DFT results

- AgCd2AlSe4 [Cm], +1.5% uniaxial deformation along [100]: HSE06 longest Cd–X distance (X = first-shell neighbor) 2.761 Å, ⟨ε⊥⟩ -0.503 %
- CsErCdTe3 [Cmcm], -0.75% uniaxial deformation along [001]: PBEsol longest Cd–X distance (X = first-shell neighbor) 2.839 Å, ⟨ε⊥⟩ 0.176 %
- CdHg3MgSe5 [Imm2], at 3 GPa: r2SCAN longest Cd–X distance (X = first-shell neighbor) 2.613 Å, relative volume change -5.141 %
- Cu2CdGeS2Te2 [Fmm2], +0.75% uniaxial deformation along [001]: HSE06 longest Cd–X distance (X = first-shell neighbor) 2.786 Å